{"compound": "(0001) surface of β-Si3N4 bearing 6.0 OH and 6.0 NH per square nanometer", "system": "band of the antisymmetric N-C stretch of CH3 bonded to N (3 modes per cell) at the reacting site after the step O-H* + Hf(NMe2)4 → O-Hf(NMe2)3* + HNMe2, cell area 1.5 nm²", "method": "rev-vdW-DF2", "remark": "the product may have lower forms", "average length of the stretching bonds [Å]": 1.455}
{"compound": "α-cristobalite SiO2(101) surface with 4.9 single silanol groups per nm²", "system": "band of the antisymmetric Si-O stretch of O bonded to two Si (one mode per cell) at the reacting site after the step O-H* + SiMe3(NEt2) → O-SiMe2(NEt2)* + CH4, cell area 1.6 nm²", "method": "DFT-PBEsol", "remark": "the product may have lower forms", "average length of the stretching bonds [Å]": 1.629}
{"compound": "hydroxylated (-111)-oriented monoclinic HfO2 surface with 2.3 × 10¹⁴ terminal and 2.3 × 10¹⁴ bridging OH per cm²", "system": "band of the O-H stretch of hydrogen-bonded OH bonded to two Hf (one mode per cell) at the reacting site after the step O-H* + HfCp2Cl2 → O-Hf(C5H5)2Cl* + HCl, cell area 1.3 nm²", "method": "rev-vdW-DF2", "remark": "the product may have lower forms", "average length of the stretching bonds [Å]": 0.994}